{"compound": "F2OV", "space_group": "Ima2", "method": "PBE", "formation energy from the elements [eV atom⁻¹]": -2.73}
{"compound": "AgAlS2", "space_group": "R-3m", "method": "r2SCAN+rVV10", "formation energy from the elements [eV atom⁻¹]": -0.83}
{"compound": "Cl4H4NP", "space_group": "C2/m", "method": "r2SCAN+D4", "formation energy from the elements [eV atom⁻¹]": -0.73}
{"compound": "CsNi2PdS4", "space_group": "Cmmm", "method": "PBE", "formation energy from the elements [eV atom⁻¹]": -0.59}
{"compound": "GdO6TaTi", "space_group": "P312", "method": "r²SCAN", "formation energy from the elements [eV atom⁻¹]": -3.42}
{"compound": "ScMgAu", "space_group": "P-62m", "method": "r²SCAN", "formation energy from the elements [eV atom⁻¹]": -0.65}
{"compound": "AsCsHgS4", "space_group": "I-4", "method": "r2SCAN+rVV10", "formation energy from the elements [eV atom⁻¹]": -0.49}
{"compound": "Th2Re3Mn", "space_group": "P63/mmc", "method": "r²SCAN", "formation energy from the elements [eV atom⁻¹]": -0.12}
{"compound": "Sr7Mn2O11", "space_group": "I4/mmm", "method": "r2SCAN+U", "formation energy from the elements [eV atom⁻¹]": -2.80}
{"compound": "AsBr4GeH3", "space_group": "P1", "method": "r2SCAN+D4", "formation energy from the elements [eV atom⁻¹]": -0.28}
{"compound": "I6Li2Mo3Te7", "space_group": "P3", "method": "r2SCAN+D4", "formation energy from the elements [eV atom⁻¹]": -0.44}
{"compound": "As5Cu4Pr2", "space_group": "I4/mmm", "method": "r²SCAN", "formation energy from the elements [eV atom⁻¹]": -0.69}
{"compound": "CsPt2Se3", "space_group": "R-3m", "method": "r2SCAN+rVV10", "formation energy from the elements [eV atom⁻¹]": -0.76}
{"compound": "MgPd2Sb", "space_group": "Fm-3m", "method": "PBE", "formation energy from the elements [eV atom⁻¹]": -0.59}
{"compound": "BrClEu", "space_group": "Pnma", "method": "PBE", "formation energy from the elements [eV atom⁻¹]": -2.24}
{"compound": "CsK2Lu3O6", "space_group": "C2/m", "method": "HSE06", "formation energy from the elements [eV atom⁻¹]": -2.75}
{"compound": "GeNa2O4Zn", "space_group": "Pc", "method": "HSE06", "formation energy from the elements [eV atom⁻¹]": -1.79}
{"compound": "Ga3H3P4", "space_group": "Cm", "method": "r²SCAN", "formation energy from the elements [eV atom⁻¹]": -0.26}
{"compound": "HfO5W", "space_group": "P4/nmm", "method": "HSE06", "formation energy from the elements [eV atom⁻¹]": -2.69}
{"compound": "KH4Cl5", "space_group": "P4/nmm", "method": "r2SCAN+rVV10", "formation energy from the elements [eV atom⁻¹]": -0.94}
{"compound": "K2Ag3Au3S4", "space_group": "P-3m1", "method": "r²SCAN", "formation energy from the elements [eV atom⁻¹]": -0.48}
{"compound": "Ca2IN", "space_group": "P63/mmc", "method": "r2SCANh", "formation energy from the elements [eV atom⁻¹]": -1.38}
{"compound": "CrNbO6Sr2", "space_group": "Fm-3m", "method": "PBE", "formation energy from the elements [eV atom⁻¹]": -2.74}
{"compound": "ClFLi2", "space_group": "R-3m", "method": "r²SCAN", "formation energy from the elements [eV atom⁻¹]": -2.48}
{"compound": "F4FeTl", "space_group": "P4/mmm", "method": "r2SCAN+U", "formation energy from the elements [eV atom⁻¹]": -2.42}
{"compound": "MgN2Th", "space_group": "P3m1", "method": "HSE06+D3", "formation energy from the elements [eV atom⁻¹]": -1.31}
{"compound": "CdF4Pd", "space_group": "P21/c", "method": "r²SCAN", "formation energy from the elements [eV atom⁻¹]": -1.93}
{"compound": "layered LiVO2", "space_group": "R-3m", "method": "r²SCAN", "formation energy from the elements [eV atom⁻¹]": -2.55}
{"compound": "MgRh2Tl", "space_group": "Cmmm", "method": "r²SCAN", "formation energy from the elements [eV atom⁻¹]": -0.27}
{"compound": "Tl2Ca4O5", "space_group": "P-3m1", "method": "r2SCAN+rVV10", "formation energy from the elements [eV atom⁻¹]": -2.58}
{"compound": "Na2P2Pt", "space_group": "Cmcm", "method": "PBE", "formation energy from the elements [eV atom⁻¹]": -0.33}
{"compound": "Ag2HgSe4Sn", "space_group": "I222", "method": "r2SCAN+rVV10", "formation energy from the elements [eV atom⁻¹]": -0.24}